Calculated properties

Q: What does r2SCAN meta-GGA give for Ga<sub>2</sub>Ti<sub>7</sub>O<sub>6</sub> in C2/m, #12?
A: The driving force (−ΔE) for reaction with solid copper is 0.00 eV per Cu atom and the mass of Cu taken up in step 1 relative to initial sample mass is 0.0 %.